Simulation summary

Task: estimate the r²SCAN+rVV10 result for the TiN(100) surface carrying 2.8 adsorbed sulfur atoms per nm², with no adsorbates beforehand (0.71 nm² cell) (remark: a rebuilt layer, which a real surface needn't reach).
Answer: total number of ruptured back bonds in the cell 2

Task: estimate the r²SCAN+rVV10 result for a reconstruction of the clean β-phase Si3N4 (0001) face, with 2.0 N removed per nm² and 3 Br put in place of each (1.50 nm² cell) (remark: a rebuilt layer, which a real surface needn't reach).
Answer: total number of ruptured back bonds in the cell 9

Q: What does r²SCAN+rVV10 give for the (0001) surface of GaN, three quarters of its topmost gallium atoms capped by NH2 and the remainder by NH3, after exchanging 2.9 NH2 per square nanometer for chlorine (1.05 nm² cell) (remark: the polar slab has an unscreened field)?
A: The total number of ruptured back bonds in the cell is 0.

Q: What does r²SCAN+rVV10 give for initially bare tetragonal SrTiO3(001), TiO2-ended, after replacing 14.9 O per nm² by S (1.21 nm² cell) (remark: a rebuilt layer, which a real surface needn't reach)?
A: The total number of ruptured back bonds in the cell is 18.

Q: What does r²SCAN+rVV10 give for initially bare Pd(111), after adsorbing 5.1 O per nm² (0.79 nm² cell) (remark: a rebuilt layer, which a real surface needn't reach; its electronic state is in doubt; r2SCAN+rVV10's magnetism here may be an artefact)?
A: The total number of ruptured back bonds in the cell is 3.

Task: estimate the r²SCAN+rVV10 result for Si(111) bearing one H per top Si atom, following adsorption of 1.7 HCl per nm² (1.15 nm² cell) (remark: a rebuilt layer, which a real surface needn't reach).
Answer: total number of ruptured back bonds in the cell 3

Task: estimate the r²SCAN+rVV10 result for a rearranged form of bare monoclinic ZrO2(001), after replacing 11.2 O per nm² by 2 F each (1.07 nm² cell) (remark: a rebuilt layer, which a real surface needn't reach).
Answer: total number of ruptured back bonds in the cell 12

Q: What does r²SCAN+rVV10 give for clean hexagonal La2O3(0001) after uptake of 7.5 HF/nm² (1.20 nm² cell) (remark: a rebuilt layer, which a real surface needn't reach)?
A: The total number of ruptured back bonds in the cell is 42.

Q: What does r²SCAN+rVV10 give for initially bare NbN(100), after replacing 5.2 N per nm² by 3 Cl each (0.78 nm² cell) (remark: a rebuilt layer, which a real surface needn't reach; the slab may be too thin)?
A: The total number of ruptured back bonds in the cell is 4.

Task: estimate the r²SCAN+rVV10 result for initially bare anatase TiO2(001), after adsorbing 7.0 HBr per nm² (1.28 nm² cell) (remark: a rebuilt layer, which a real surface needn't reach; the starting surface has a lower form).
Answer: total number of ruptured back bonds in the cell 3

Task: estimate the r²SCAN+rVV10 result for Br-adsorbed Mo(211) (θ = 16.5 Br/nm², initially adsorbate-free surface) (0.97 nm² cell) (remark: a rebuilt layer, which a real surface needn't reach; r2SCAN+rVV10's magnetism here may be an artefact).
Answer: total number of ruptured back bonds in the cell 16

Task: estimate the r²SCAN+rVV10 result for initially bare 4H-SiC(11-20), after adsorbing 11.2 Cl per nm² (1.07 nm² cell) (remark: a rebuilt layer, which a real surface needn't reach).
Answer: total number of ruptured back bonds in the cell 11